According to optB88-vdW//rev-vdW-DF2, the reaction Hf(cyclo[CCHCHCHCH])CpCl* → Hf(cyclo[CCHCHCHCH])(Cp)* + Cl* on Hf/N-terminated HfN(100) (remark: this method puts whole depositions too far uphill) has a reaction energy (each species adsorbed separately) of 0.32 eV.
At the r2SCAN+rVV10 level, a surface Hf atom (bonded to 6 O, and to O of the adsorbate; 1.6 Å below the adsorbate-free surface's top heavy atom) beside the adsorbed product of the step O-Sn(NMe2)3* + H2O → O-Sn(NMe2)2(OH)* + HNMe2 (earlier: Sn(NMe2)4 binds at O-H and loses NMe2 as HNMe2) on hydroxylated monoclinic HfO₂(1̄11) surface (2.3 terminal OH/nm², 2.3 bridging OH/nm²) (surface coverage 0.76 nm⁻²) (remark: the product may have lower forms) shows a shortest bond length Hf-O of 2.02 Å, a longest bond length Hf-O of 2.24 Å and a bond length Hf-O (to the adsorbate) of 2.18 Å.
According to harmonic transition-state theory on optB88-vdW//rev-vdW-DF2, the reaction Al(CH3)2Cl* → Al(CH3)2* + Cl* on Al/Sc-terminated Al3Sc(111) precovered with 10.3 Sc per nm² (1.16 nm² cell) (remark: the same calculation in rev-vdW-DF2 missed its lab check on clean surfaces' barriers; the surface itself rearranges; the program warned about an electronic state; an adsorbed state may be short-lived; it may split as it lands; no saddle was found on the path; may be too fast, as any rise to the separated fragments isn't counted) has a log10 of the forward rate constant in s⁻¹ (200 °C) of 12.4, a log10 of the forward rate constant in s⁻¹ (300 °C) of 12.7 and a log10 of the forward rate constant in s⁻¹ (400 °C) of 13.0.
According to r²SCAN, the Ga_{Al}-Cuᵢ complex in alpha-Al₂O₃ (in the q = +1 charge state) (remark: such values missed their lab check, which had only other elements) has an initial-state Al 2p binding-energy shift from the perfect crystal (one atom 0.2 Å from the defect's centre) of 0.60 eV and an initial-state Al 2p binding-energy shift from the perfect crystal (one atom 4.6 Å from the defect's centre) of 0.58 eV.
According to HSE06, Co on Li's site in ferroelectric LiTaO3 in R3c (remark: less sure for a partly filled d or f shell; the host's gap is unsure; this method missed its lab check) has a transition level above valence band (+3/+2) of 0.95 eV, a transition level below conduction band (+3/+2) of 4.48 eV, a transition level above valence band (+2/+1) of 1.91 eV, a transition level below conduction band (+2/+1) of 3.52 eV, a transition level above valence band (+1/0) of 4.60 eV and a transition level below conduction band (+1/0) of 0.83 eV.
At the PBEsol level, the band of the antisymmetric Si-O stretch of O bonded to C and Si (mixed with the skeletal bend at Si bonded to C and three O; O-C stretch of CH3 bonded to O; one mode per cell) at the reacting site after the step O-H* + Si(nPr)(OMe)3 → O-Si(nPr)(OMe)2* + MeOH on amorphous SiO2 with 4.1 OH per nm² (1.5 nm² cell) (remark: one small patch, and a learned potential made the glass; another conformer than in r2SCAN+rVV10; the product may have lower forms) shows a mean length of the stretching bonds of 1.652 Å.
At the HSE06 on r2SCAN geometries level, an O atom (bonded to 2 In and 1 Ga at 1.84 to 2.10 Å) in amorphous multicomponent oxide with In, Ga and Zn cations in a mole ratio of 2:3:1 (non-defective cell, melt-quench realization 7) (remark: such values missed their lab check; a learned potential made the glass) shows a quadrupole coupling C_Q of ¹⁷O of 4.25 MHz.
At the r2SCAN+rVV10 on rescaled r2SCAN geometries level, He hopping between interstitial positions in Ti in #194 (remark: not checked against measurements) shows a migration barrier for diffusion in three dimensions (without zero-point energy) of 0.38 eV and a migration barrier for diffusion in three dimensions (with zero-point energy from r2SCAN) of 0.32 eV.
According to r2SCAN on HSE06 geometries, Ag on Zr's site in monoclinic ZrO2 in P21/c (charge +2, spin 1/2, about C1 symmetry, nucleus: Ag with 6 O at 1.96 to 2.10 Å, part of the defect, 2.87 Å from the atom with the most spin) (remark: a lower, rearranged state exists) has a net spin on the atom (in its Voronoi cell) of -0.004 electrons.
According to r²SCAN, an O atom (neighbours Ga at 1.82 Å (which has 4 O), Ga at 1.84 Å (4 O), Zn at 1.99 Å (4 O)) in amorphous Ga-Zn-O with Ga:Zn = 5:1 (non-defective cell, melt-quench realization 5) (remark: not checked against measurements; a learned potential made the glass) has an initial-state O 1s binding-energy shift (relative to its element's mean in the defect-free film) of -0.06 eV.
According to LAK on r2SCAN geometries, a Zn atom (bonded to 4 O; to 5 O without the defect; 2.53 Å from the defect) at an O vacancy (charge 0; the missing O was bonded to 2 In and 2 Zn; nearest metals In at 1.5 Å, In at 2.0 Å, Zn at 2.5 Å, Zn at 2.9 Å and Zn at 3.0 Å) in amorphous In-Zn-O with In:Zn = 1:3 (remark: such values missed their lab check; a learned potential made the glass; includes a lasting rearrangement of the glass) has a quadrupole coupling C_Q of ⁶⁷Zn of -16.2 MHz.
According to r2SCAN+rVV10, one N2 molecule in Ga₂O₃ glass (static structure, most stable location in one simulation box, center-to-nearest-atom distance in undisturbed glass: 2.19 Å, shortest contact: N···O 2.51 Å) (remark: a learned potential made the glass; bonds of the glass change) has a Bader charge of the molecule of -0.07 e, a bond length in the molecule of 1.112 Å, a largest displacement of an atom of the glass of 0.48 Å, a strain energy of the glass of 0.39 eV and a strain energy that stays once the gas is removed of 0.04 eV.
At the rev-vdW-DF2 level, the SiH₄ adsorbate on the NiSi(111) slab with mixed Ni–Si termination and a pre-existing Cl adlayer of 6.9 atoms/nm² (1.16 nm² of surface per periodic cell) (remark: this method missed its lab check on clean surfaces) shows an adsorption energy (negative if bound) of -0.29 eV.
According to rev-vdW-DF2, surface RhCl(CO)₂ splitting into RhCl(CO) and CO, all adsorbed, on Al/Rh-terminated RhAl(110) precovered with 11.9 H per nm² (1.01 nm² of surface per periodic cell) (remark: the saddle has no imaginary mode on a rigid slab) has a Rh-C distance in the transition state (breaking bond) of 3.13 Å, a net Bader charge on the adsorbate in the transition state of -1.32 e and a zero-point correction to the forward barrier of -0.02 eV.
According to optB88-vdW//rev-vdW-DF2, the reaction Mo(C6H6)2* → Mo(cyclo[CCHCHCHCHCH])(C6H6)* + H* on Mo(321) precovered with 10.8 H per nm² (1.67 nm² of surface per periodic cell) (remark: the same calculation in rev-vdW-DF2 missed its lab check on clean surfaces' barriers) has an energy of the transition state relative to the gas-phase reactant of -2.14 eV.
At the r2SCAN on HSE06 geometries level, Al on Si's site next to Be on Si's site in 4H-SiC in P63mc (4H polytype, charge -1, spin 1, on the hexagonal site of Si and the hexagonal site of Si, about C1 symmetry, nucleus: C with 3 Si at 1.85 to 1.87 Å and 1 Al at 2.01 Å, 5.46 Å from the atom with the most spin) (remark: the ground state is unsure; in a test radical the isotropic part was over 25% off the all-electron value) shows an isotropic ¹³C hyperfine coupling a of 10.5 MHz and an axial ¹³C hyperfine coupling b (A∥ = a + 2b) of 5.78 MHz.